Task: estimate the DFT (r2SCAN) result for In substituting for Si at the Si core of a 90° Shockley partial in cubic C1 Si1 (space group F-43m) (Burgers vector 1/6⟨112⟩, line along ⟨110⟩, glide plane (111), core structure: glide set, with the double-period reconstruction, one defect per 12.3 Å of line) (remark: this method missed its lab check in Si).
Answer: binding energy to the dislocation (positive = attractive) at a Fermi level 0.52 eV above the VBM 1.78 eV and binding energy to the dislocation (positive = attractive) at a Fermi level 1.72 eV above the VBM 1.21 eV